Computed values

RuB4 (P42/nmc) was studied in r²SCAN with the gap of HSE06, with independent particles, where its n_max at 1550 nm equals 3.64.

BeAsP (C2/c) was studied in HSE06, where its calculated Eg (direct) equals 1.22 eV, its mass density equals 3.70 g/cm^3 and its signed distance to the hull of all other phases (positive above) equals 38 meV/atom.

LiGaN (P-3m1) was studied in r²SCAN, where its magnetic moment equals 0.00 μB/atom.

Within HSE06, RbZr2N3 (P-3m1) is found to have a calculated band-gap energy of 2.51 eV.

GaCrVO4Cl (P-1) was studied in Boltzmann equation in the hybrid HSE06 (remark: without scattering by spins), where its HSE06 anisotropy ratio (max/min) of the lattice thermal conductivity at 300 K equals 5.1, its κL along the lowest-κL direction (HSE06, 300 K) equals 7.20 W m-1 K-1 and its average lattice thermal conductivity at 300 K from the Boltzmann transport equation (HSE06) equals 18.17 W m-1 K-1.

Within r²SCAN, Cu3As (I-43d) is found to have a modulus of rigidity of 42 GPa.

Within HSE06, LiLuTi2O6 (R3) is found to have a calculated band-gap energy of 5.34 eV.

Within r²SCAN+U, a (10-1)-oriented surface of CaNb2O6 (C2/m) is found to have a surface energy σ of 0.65 J m⁻².

Within HSEsol, zinc-blende Ge0.5Si0.5 is found to have an optical dielectric constant of 12.36, a lowest Γ-point optical vibrational wavenumber of 428 1/cm and a top of the phonon spectrum at Γ with the LO–TO correction applied of 428 1/cm.

Ti5GeN4 (P63/mmc) was studied in r²SCAN, where its calculated band-gap energy equals 0.00 eV.

Within r²SCAN+D4, Li4Zn2P2S (P-3m1) is found to have a modulus of rigidity of 44 GPa and a tensile modulus of 105 GPa.

Within r²SCAN, ordered In0.5Ga1.5O3 (Cm) is found to have an optical dielectric constant of 3.88, a lowest Γ-point optical vibrational wavenumber of 94 1/cm, a top of the phonon spectrum at Γ with the LO–TO correction applied of 811 1/cm, a frequency of the softest polar mode of 94 1/cm and a birefringence in the static limit of 1.17.

ScZr3Ru4 (Im-3m) (wavelength: 1550, thickness: 10) was studied in r²SCAN, for the best-conducting or the mean polarisation (remark: above a zero of ε1 at 0.97 eV that is too damped to count), where its energy ħω_pl of the lowest plasma resonance (highest-conductivity or mean polarisation) equals 11.59 eV.

CuPd3O4 (Cmmm) was studied in Meep, on r²SCAN+U, where its polarization extinction ratio (PER) of the wire grid at 365 nm equals 19.0 dB and its transmission of the wire grid at 365 nm equals 66 %.

Sn3S4 (C2/m) was studied in Boltzmann equation in r²SCAN+rVV10, where its wave-like tunneling fraction of the lattice thermal conductivity at 300 K from the Boltzmann transport equation with r2SCAN equals 13.65 %, its ratio of maximum to minimum directional lattice thermal conductivity at 300 K from the Boltzmann transport equation with the r2SCAN functional equals 3.85, its lattice thermal conductivity along the least conductive direction at 300 K (BTE, r2SCAN) equals 0.57 W m-1 K-1, its r2SCAN Boltzmann-equation mean phonon linewidth relative to frequency at 300 K equals 5.11 % and its directionally averaged lattice thermal conductivity κL at 300 K from the r2SCAN phonon BTE equals 1.33 W m-1 K-1.

Within r²SCAN, Hf3Be4C5 (R-3m) is found to have a minimum over directions of the r2SCAN phonon-limited resistivity ρ at 300 K of 15.48 uOhm cm, a resistivity anisotropy ρ_max/ρ_min (r2SCAN) of 1.88, a r2SCAN electron-phonon resistivity at 77 K in the Ziman approximation of 1.26 uOhm cm, a phonon-limited TCR at 300 K of 0.526 % per K, a Drude momentum relaxation time at T = 300 K calculated with r²SCAN of 27.0 fs and a Drude plasma frequency calculated with r2SCAN of 3.14 eV.